Crystal; Space group; Case; Method; Remark; Energy of formation [eV per atom]
Mg3Zn5Te8; Pmm2; Pmm2 chemical order, 54% hetero-pairs; r2SCAN; -; -0.73
Pt2PdNiGe4; Pm; -; PBE; -; -0.43
InAlBN3; Cmcm; -; rev-vdW-DF2; -; -0.43
GaAlN2; Cm; Cm order with 50% unlike pairs; PBE+D3; doubtful: it includes the strain energy of another functional's geometry; -1.02
NbTa2Si6; C222; -; PBE; -; -0.51
SbNbSe4; Cmmm; -; LDA; -; -0.29
Ni4As3Bi; Pmm2; -; revPBE; doubtful: it includes the strain energy of another functional's geometry; -0.16
Hg2STe; R-3m; -; PBEsol; -; -0.04
YInAlN3; P21; -; PBE; -; -0.96
HfCoPtSi2; I-4m2; -; r2SCAN; doubtful: it includes the strain energy of another functional's geometry; -0.75
GdMn4In4Al4; I4/mmm; -; PBE+U; -; -0.12
Te3O5Se4; Amm2; -; r2SCAN; doubtful: it includes the strain energy of another functional's geometry; -0.23